First-principles data

Y solute at the Σ9(221)[1-10] STGB in bcc Mo, solute on the most highly compressed Mo site, 0.89 nm² of boundary per solute atom | r2SCAN (remark: this method missed its lab check) | segregation energy relative to a substitutional site in bulk Mo (negative = favorable segregation) 0.50 eV
interfacial Ni at coincident Mo(110)/3C-SiC(111) (Si-terminated), 1 solute per 0.84 nm², 6:5 surface unit cell match, twist angle 19.5°, SiC strain 2.3% and 0.2% | RPBE (remark: not checked against measurements; an idealized interface, with no sites tried inside the SiC) | segregation energy at the most stable site, relative to a substitutional site in bulk Mo (negative = favorable segregation) -0.68 eV
nickel at the coincidence-lattice interface of molybdenum (110) with the nitrogen-terminated (0001) face of WC-type TaN, 1 solute per 1.05 nm², 15:14 surface unit cell match, twist angle 0.4°, TaN strain 1.4% and -0.7% | r2SCAN (remark: not checked against measurements; an idealized interface, with no sites tried inside the TaN) | segregation energy at the most stable site, relative to a substitutional site in bulk Mo (negative = favorable segregation) -0.57 eV
chromium at the coincidence-lattice interface between the (001) faces of Mo and TiN, most open Mo site substituted (one solute per 0.79 nm²), 8:9 commensurate cells, misorientation 45°, TiN strains -0.7% and -0.7% | r2SCAN (remark: not checked against measurements; an idealized interface, with no sites tried inside the TiN) | segregation energy relative to a substitutional site in bulk Mo (negative = favorable segregation) 0.09 eV
antimony at the coincidence-lattice interface between Mo(110) and bcc Ta(110), Mo-site substitution (most open site), one solute atom every 0.63 nm², 9:8 lattice match of surface cells, rotated 19.5°, Ta under 1.1% and 1.1% strain | r2SCAN (remark: not checked against measurements; an idealized interface, with no sites tried inside the Ta; an atom of the conductor has entered the other material) | segregation energy relative to a substitutional site in bulk Mo (negative = favorable segregation) -0.35 eV
Mn solute atom at a CSL interface of Mo(110) and Ru(0001), 1 solute per 1.05 nm², 15:16 surface unit cell match, twist angle 24.7°, Ru strain 3% and 0.9% | PBEsol (remark: not checked against measurements; an idealized interface, with no sites tried inside the Ru) | segregation energy at the most stable site, relative to a substitutional site in bulk Mo (negative = favorable segregation) -0.27 eV
Ni at the Mo(110)/N-terminated wurtzite AlN(000-1) coincidence interface, 1 solute per 0.84 nm², 6:5 surface unit cell match, twist angle 19.5°, AlN strain 1.4% and -0.6% | r2SCAN (remark: not checked against measurements; an idealized interface, with no sites tried inside the AlN) | segregation energy at the most stable site, relative to a substitutional site in bulk Mo (negative = favorable segregation) -1.02 eV
W at the coincidence interface between Mo(110) and bilayer graphene, one solute atom per 1.12 nm², matched at 16:22 surface cells, rotated by 6.2°, graphene strained by -0.1% and -2.6% | r²SCAN+rVV10 (remark: not checked against measurements; an idealized interface, with no sites tried inside the graphene) | segregation energy at the most stable site, relative to a substitutional site in bulk Mo (negative = favorable segregation) -0.01 eV
In at the coincidence interface of Mo(110) with β-Si3N4(0001), one solute atom per 1.05 nm², matched at 15:2 surface cells, rotated by 19.5°, Si3N4 strained by 3.6% and 1.5% | PBEsol (remark: not checked against measurements; an idealized interface, with no sites tried inside the Si3N4) | segregation energy at the most stable site, relative to a substitutional site in bulk Mo (negative = favorable segregation) -1.05 eV